Q: What does r2SCAN give for Y2PtGa (space group P4/mmm)?
A: The average QTAIM atomic volume of Y is 15.6 Å³, the average QTAIM atomic volume of Pt is 29.3 Å³ and the average QTAIM atomic volume of Ga is 27.4 Å³.

Q: What does r2SCAN give for Pt<sub>5</sub>HfAs (space group P4/mmm)?
A: The average QTAIM atomic volume of Hf is 11.3 Å³, the average QTAIM atomic volume of Pt is 18.2 Å³ and the average QTAIM atomic volume of As is 13.6 Å³.

Q: What does r2SCAN give for MnTaP (space group Pnma)?
A: The average QTAIM atomic volume of Ta is 13.5 Å³, the average QTAIM atomic volume of Mn is 10.5 Å³ and the average QTAIM atomic volume of P is 15.8 Å³.

Task: estimate the r2SCAN result for Sc2Mn2Fe15 (space group R-3m).
Answer: average QTAIM atomic volume of Sc 11.4 Å³, average QTAIM atomic volume of Mn 12.9 Å³ and average QTAIM atomic volume of Fe 13.8 Å³

Task: estimate the r2SCAN result for Na4Ho3BiO8 (space group R-3m).
Answer: average QTAIM atomic volume of Na 8.5 Å³, average QTAIM atomic volume of Ho 13.2 Å³, average QTAIM atomic volume of Bi 17.9 Å³ and average QTAIM atomic volume of O 16.4 Å³

Task: estimate the r2SCAN result for Zn<sub>2</sub>AgMg<sub>2</sub> (space group C2/c).
Answer: average QTAIM atomic volume of Mg 6.7 Å³, average QTAIM atomic volume of Ag 28.3 Å³ and average QTAIM atomic volume of Zn 22.8 Å³

Q: What does r2SCAN give for NbTiSi (space group P-62m)?
A: The average QTAIM atomic volume of Ti is 10.6 Å³, the average QTAIM atomic volume of Nb is 16.8 Å³ and the average QTAIM atomic volume of Si is 20.1 Å³.

Q: What does r2SCAN give for Co<sub>2</sub>Zr<sub>2</sub>Si (space group C2/c)?
A: The average QTAIM atomic volume of Zr is 14.2 Å³, the average QTAIM atomic volume of Co is 15.7 Å³ and the average QTAIM atomic volume of Si is 16.5 Å³.